First-principles data

lithium samarium palladium phosphide (LiSmPd2P2) (P-3m1), +1.2% [1-100] uniaxial strain by GGA-PBEsol -> computed E_gap 0.0 eV
intermetallic YLuFe2In4 (Amm2) by GGA-PBEsol -> density of electronic states g(E) within roughly 0.2 eV on either side of the Fermi level 0.899 states/eV per atom, near-E_F spin polarization -45.60 %, maximum site-projected spin moment 2.070 μ_B
Zr6IrCo (I4/mmm) by PBEsol+DMFT -> largest paramagnetic-state d-shell local moment at long times 0.954 μ_B, largest instantaneous d-electron local moment 1.620 μ_B, m*/m_band 1.808
iridium silicide (Ir2Si) (Fm-3m) by GGA-PBEsol -> speed of sound (shear waves, polycrystal) 2.164 km s⁻¹, θ_D^el 297.2 K
cadmium indium manganese sulfide (Cd2In3MnS8) (R-3m) by SevenNet-l3i5 (machine-learned potential) (remark: without LO-TO splitting) -> highest phonon wavenumber at q = 0 (without LO–TO splitting) 331 1/cm
Pb4Hg2Se3Te3 (Cm), external pressure of 1.5 GPa by EV93 -> density of electronic states g(E) within roughly 0.4 eV on either side of the Fermi level 0.185 states/eV per atom
NaSrPbNbO6 (F-43m) by mBJ (remark: doubtful) -> directional harmonic mean hole mass ⟨1/m_h*⟩⁻¹ 1.820 m0
lead cadmium sulfide (Pb6CdS7) (I4/mmm), under biaxial strain of -1% in the (001) plane by HSE -> computed E_gap 1.2 eV
BaPbHf2O6 (Pmm2) by r²SCAN (remark: without LO-TO splitting) -> highest phonon wavenumber at q = 0 (without LO–TO splitting) 744 1/cm
xenon dichloride (I4/mmm) by HSE06+D3 (remark: doubtful: two programs disagree under rVV10) -> computed minimum direct band gap 4.746 eV
vanadium monoselenide (P6_3/mmc), under biaxial strain of -1% in the (0001) plane by r²SCAN (remark: not the ground state; doubtful: the average over energy may be far from the value at the Fermi level itself, and can even change the other way) -> density of electronic states g(E) within roughly 0.2 eV on either side of the Fermi level 0.084 states/eV per atom
Fe2CoPd3Ni2 (R3m) by GGA-PBEsol -> density of electronic states g(E) within roughly 0.2 eV on either side of the Fermi level 1.005 states/eV per atom, near-E_F spin polarization -59.63 %, maximum site-projected spin moment 2.826 μ_B
InAl3SbAs3 (P1) by PET-OMat-S (machine-learned potential) -> B_0 57 GPa
As2O2Te (I4/mmm) by GGA-PBEsol (remark: without LO-TO splitting) -> highest phonon wavenumber at q = 0 (without LO–TO splitting) 394 1/cm
cesium tungsten oxide (Cs4WO5) (I4) by AM05 -> computed minimum direct band gap 2.845 eV
intermetallic Ti6RhCu (Cmmm) by r²SCAN -> ρ_calc 5.961 g/cm3, mean nearest-neighbour distance 2.706 Å
calcium tantalum oxide (Ca2TaO4) (I4/mmm) by RPA@r²SCAN -> enthalpy of formation -3.0 eV atom⁻¹
Ga2AlB2N5 (R3m), external pressure of 6 GPa by GGA-PBEsol -> directional harmonic mean hole mass ⟨1/m_h*⟩⁻¹ 0.730 m0
C5H5I3GaN (P2_1/c) by DD-RSH-CAM -> computed minimum direct band gap 5.390 eV
MgHg2STe2 (Cm) by PET-OMAD-S (machine-learned potential) -> B_0 42 GPa
intermetallic Co4PtFe (Pmm2) by HSE -> magnetic moment per atom 1.9 μB/atom
Sc3Ga2Al3P8 (Cmm2), +1.6% biaxial strain in the (001) plane, other dimensions held by r²SCAN -> mean nearest-neighbour distance 2.438 Å, d_min(Al–first shell) 2.401 Å, longest Al bond length in the first coordination shell 2.413 Å
intermetallic Ti4PtGa (I422), under biaxial strain of +1.6% in the (110) plane by MGGAC -> density of electronic states g(E) within roughly 0.2 eV on either side of the Fermi level 1.188 states/eV per atom
Hf4Ni4TlInSb2 (I-4) by PET-OMat-S+D3(BJ) (machine-learned potential) -> elastic stiffness coefficient c44 73.89 GPa, ν (Hill average) 0.249, aggregate compressional wave velocity V_P 4.637 km s⁻¹, speed of sound (shear waves, polycrystal) 2.680 km s⁻¹, θ_D^el 335.0 K